- 4H-Ag: DFT (PBEsol) DOS within ~0.2 eV of E_F 0.271 states/eV per atom, Fermi velocity averaged over the Fermi surface 13.69 10⁵ m/s